Computed values

When Na$_2$MnNiO$_4$ [No. 119] ((100) biaxial strain, ε = -2.4%) is calculated with PET-OMat-S (machine-learned potential), the atomic volume is 10.2 A^3/atom.